DFT results

[PET-MAD-S 1.6+D3(BJ) (machine-learned potential)] ReSTe (space group P-1): bulk modulus B_0 = 48 GPa
[DFT-r2SCAN] PtPd₉Au₂ (space group P4/mmm), neutral missing gold atom, 24-atom cell, from the pure elements: formation enthalpy = 1.63 eV